At the PBEsol+D3(BJ) level, tiemannite (mercury selenide) (uniaxial strain ε = -1.5% along [111]) shows an energy difference ΔE with respect to the unstrained lattice of 1.094 meV/atom and an applied uniaxial stress (σ > 0 for tension) of -0.798 GPa.

According to PET-MAD-S 1.6 (machine-learned potential), copper germanium telluride (Imm2) (ε_biax = -1% in the (010) plane) has an energy difference ΔE with respect to the unstrained lattice of 1.633 meV/atom and a mean in-plane normal stress in the tension-positive convention of -0.985 GPa.

At the MEAM (force field) level, V5Ni (P2/m) (ε_biax = +0.5% in the (001) plane) shows an energy difference ΔE with respect to the unstrained lattice of 0.616 meV/atom and a mean in-plane normal stress in the tension-positive convention of 1.475 GPa.

According to DFT-r2SCAN, Na2LiRhCl6 (R3) (+1.6% uniaxial deformation along [0001], cell otherwise fixed) has an energy difference ΔE with respect to the unstrained lattice of 0.413 meV/atom and an applied uniaxial stress (σ > 0 for tension) of 0.349 GPa.

According to PET-OMat-S (machine-learned potential), ordered Ga0.25Al0.75N (C2/m) (ε_biax = -2% in the (001) plane) has an energy difference ΔE with respect to the unstrained lattice of 11.77 meV/atom and a mean in-plane normal stress in the tension-positive convention of -11.12 GPa.

At the MACE-MPA-0+D3(BJ) (machine-learned potential) level, α-vanadium pentoxide (Pmmn) (ε_biax = +3% in the (100) plane) shows an energy difference ΔE with respect to the unstrained lattice of 6.936 meV/atom and a mean in-plane normal stress in the tension-positive convention of 2.551 GPa.

According to PET-MAD-S 1.6 (machine-learned potential), half-Heusler TaRhSn (ε_biax = +4.5% in the (001) plane) has an energy difference ΔE with respect to the unstrained lattice of 63.30 meV/atom and a mean in-plane normal stress in the tension-positive convention of 11.29 GPa.

At the MACE-MPA-0 (machine-learned potential) level, Ba2Nb2O7 (C2/m) (uniaxial strain ε = -1.5% along [010]) shows an energy difference ΔE with respect to the unstrained lattice of 0.502 meV/atom and an applied uniaxial stress (σ > 0 for tension) of -0.490 GPa.

At the mBEEF level, chalcopyrite copper aluminum disulfide (uniaxial strain ε = +3% along [001]) shows an energy difference ΔE with respect to the unstrained lattice of 2.762 meV/atom and an applied uniaxial stress (σ > 0 for tension) of 1.653 GPa.

At the PET-MAD-S 1.6 (machine-learned potential) level, ordered In0.75Ga0.25N (I-42m) (ε_biax = +1% in the (001) plane) shows an energy difference ΔE with respect to the unstrained lattice of 1.391 meV/atom and a mean in-plane normal stress in the tension-positive convention of 1.524 GPa.

According to r2SCAN+D3(BJ)-ATM, monoclinic copper germanium sulfide (Cc) (+1.5% (001) biaxial strain, out-of-plane dimension fixed) has an energy difference ΔE with respect to the unstrained lattice of 5.105 meV/atom and a mean in-plane normal stress in the tension-positive convention of 2.916 GPa.

According to r2SCAN+D3(BJ)-ATM, BaAu2O4 (I41/a) (+1.2% uniaxial strain along [001]) has an energy difference ΔE with respect to the unstrained lattice of 1.131 meV/atom and an applied uniaxial stress (σ > 0 for tension) of 2.004 GPa.